dissociation of adsorbed CF3C(O)O into adsorbed CF2C(O)O and F on F-precovered Ir(111) (7.8 F atoms per nm²), slab area 1.03 × 10⁻¹⁴ cm² per cell by harmonic transition-state theory on r2SCAN+rVV10//rev-vdW-DF2 (remark: the same calculation in rev-vdW-DF2 missed its lab check on clean surfaces' barriers) -> lg(k_fwd/s⁻¹) at 200 °C -1.2, lg(k_fwd/s⁻¹) at 300 °C 1.2, lg(k_fwd/s⁻¹) at 400 °C 2.9, common logarithm of the rate constant of the back reaction in s⁻¹ per site, at 300 °C and unit coverages 8.4
surface step Ru(acac)2(CO)2* → Ru(CH3C(O)CHC(CH2)O)(acac)(CO)2* + H* on a slab of Ru(0001) carrying 15.7 preadsorbed Zn atoms per nm², 1.59 nm² cell, acac: acetylacetonate by harmonic transition-state theory on r2SCAN+rVV10//rev-vdW-DF2 (remark: the same calculation in rev-vdW-DF2 missed its lab check on clean surfaces' barriers; may be too fast, as any rise to the separated fragments isn't counted) -> lg(k_fwd/s⁻¹) at 200 °C -0.3, lg(k_fwd/s⁻¹) at 300 °C 1.8, lg(k_fwd/s⁻¹) at 400 °C 3.4, log10 of the reaction probability per gas-surface collision at 300 °C -11.3
reaction Mo(PhMe)2* → Mo(PhMe)* + PhMe* on Mo(110) precovered with 9.1 NH per nm², slab area 1.75 × 10⁻¹⁴ cm² per cell by harmonic transition-state theory on optB88-vdW//rev-vdW-DF2 (remark: the same calculation in rev-vdW-DF2 missed its lab check on clean surfaces' barriers; the layer has a lower arrangement that the search missed; the path may rise further; only an estimate, as no saddle converged; may be too fast, as any rise to the separated fragments isn't counted) -> lg(k_fwd/s⁻¹) at 200 °C 5.9, lg(k_fwd/s⁻¹) at 300 °C 7.1, lg(k_fwd/s⁻¹) at 400 °C 7.8
CH3CH2CH2* → CH3CHCH2* + H* on D0₂₃-ZrAl3(110), Al-terminated by harmonic transition-state theory on rev-vdW-DF2 (remark: this method missed its lab check on barriers) -> lg(k_fwd/s⁻¹) at 200 °C 3.4, lg(k_fwd/s⁻¹) at 300 °C 5.1, lg(k_fwd/s⁻¹) at 400 °C 6.2, common logarithm of the rate constant of the back reaction in s⁻¹ per site, at 300 °C and unit coverages 5.5
the reaction Rh(acac)(cod)* + H* → Rh(cod)* + Hacac* on Rh(100), Hacac: acetylacetone (enol), acac: acetylacetonate, cod: 1,5-cyclooctadiene by harmonic transition-state theory on rev-vdW-DF2 (remark: this method missed its lab check on barriers; the saddle is only one stage's, and another may be higher; DFT didn't follow the whole path) -> common logarithm of the rate constant of the forward reaction in s⁻¹ per site, at 200 °C and unit coverages 4.2, common logarithm of the rate constant of the forward reaction in s⁻¹ per site, at 300 °C and unit coverages 5.8, common logarithm of the rate constant of the forward reaction in s⁻¹ per site, at 400 °C and unit coverages 6.9, common logarithm of the rate constant of the back reaction in s⁻¹ per site, at 300 °C and unit coverages 4.0
surface reaction Pt(acac)2(ads) → Pt(CH3C(O)CHC(CH2)O)(acac)(ads) + H(ads) on Pt(111), acac: acetylacetonate by harmonic transition-state theory on RPBE//rev-vdW-DF2 (remark: the reactant is unbound in this method, so this means little) -> lg(k_fwd/s⁻¹) at 200 °C 1.9, lg(k_fwd/s⁻¹) at 300 °C 3.7, lg(k_fwd/s⁻¹) at 400 °C 4.9
the reaction PH* → H* + P* on Al-terminated NiAl(100) by harmonic transition-state theory on optB88-vdW//rev-vdW-DF2 (remark: the same calculation in rev-vdW-DF2 missed its lab check on barriers) -> lg(k_fwd/s⁻¹) at 200 °C 5.5, lg(k_fwd/s⁻¹) at 300 °C 6.8, lg(k_fwd/s⁻¹) at 400 °C 7.7, common logarithm of the rate constant of the back reaction in s⁻¹ per site, at 300 °C and unit coverages 0.5
reaction Al(CH3CH(CH2)CH3)3* → Al(CH3CH(CH2)CH3)2* + CH3CH(CH2)CH3* on Al-terminated θ-CuAl2(001) precovered with 1.6 hfac per nm², 1.83 nm² cell, hfac: hexafluoroacetylacetonate by harmonic transition-state theory on RPBE//rev-vdW-DF2 (remark: the surface itself rearranges; it may split as it lands; the barrier may be far too high, as the top wasn't joined to the reactant; no saddle, as the path falls straight to the products; may be too fast, as any rise to the separated fragments isn't counted; the reactant is unbound in this method, so this means little) -> lg(k_fwd/s⁻¹) at 200 °C -6.0, lg(k_fwd/s⁻¹) at 300 °C -3.2, lg(k_fwd/s⁻¹) at 400 °C -1.3
the reaction SiH3N(CH3)2* → SiH2N(CH3)2* + H* on Si-terminated tetragonal MoSi2(112) precovered with 2.4 (CH3)3CN per nm², 1.65 nm² cell by harmonic transition-state theory on rev-vdW-DF2 (remark: this method missed its lab check on clean surfaces' barriers; may be too fast, as any rise to the separated fragments isn't counted) -> lg(k_fwd/s⁻¹) at 200 °C -1.7, lg(k_fwd/s⁻¹) at 300 °C 0.4, lg(k_fwd/s⁻¹) at 400 °C 1.9, log10(sr) at 300 °C, with sr the reactive sticking coefficient without blocking by the layer -12.7
reaction Al(CH3CH(CH2)CH3)I2* → Al(CH3CH(CH2)CH3)I* + I* on Al/Cu-terminated η2-CuAl(001) (axes b < c < a) by harmonic transition-state theory on RPBE//rev-vdW-DF2 (remark: no saddle was found on the path) -> lg(k_fwd/s⁻¹) at 200 °C 10.8, lg(k_fwd/s⁻¹) at 300 °C 11.4, lg(k_fwd/s⁻¹) at 400 °C 11.8, common logarithm of the rate constant of the back reaction in s⁻¹ per site, at 300 °C and unit coverages 11.7, log10 of the reaction probability per gas-surface collision at 300 °C 0.0
the reaction CoCl2* → CoCl* + Cl* on Co/Si-terminated CoSi(100) precovered with 13.7 Si per nm², 1.17 nm² cell by harmonic transition-state theory on rev-vdW-DF2 (remark: this method missed its lab check on clean surfaces' barriers; it may split as it lands; the saddle has no imaginary mode on a rigid slab) -> lg(k_fwd/s⁻¹) at 200 °C 11.9, lg(k_fwd/s⁻¹) at 300 °C 12.0, lg(k_fwd/s⁻¹) at 400 °C 12.1
dissociation of adsorbed RuH into adsorbed Ru and adsorbed H on Al/Ru-terminated RuAl(110) by harmonic transition-state theory on r2SCAN+rVV10//rev-vdW-DF2 (remark: the same calculation in rev-vdW-DF2 missed its lab check on barriers; the slab's lower magnetic state isn't used) -> lg(k_fwd/s⁻¹) at 200 °C 12.7, lg(k_fwd/s⁻¹) at 300 °C 12.8, lg(k_fwd/s⁻¹) at 400 °C 12.8, common logarithm of the rate constant of the back reaction in s⁻¹ per site, at 300 °C and unit coverages 9.6
dissociation of adsorbed SiFI into adsorbed SiI and F on the Co/Si-terminated CoSi2(110) surface by harmonic transition-state theory on r2SCAN+rVV10//rev-vdW-DF2 (remark: the same calculation in rev-vdW-DF2 missed its lab check on barriers) -> lg(k_fwd/s⁻¹) at 200 °C 3.1, lg(k_fwd/s⁻¹) at 300 °C 4.8, lg(k_fwd/s⁻¹) at 400 °C 5.9, common logarithm of the rate constant of the back reaction in s⁻¹ per site, at 300 °C and unit coverages 2.6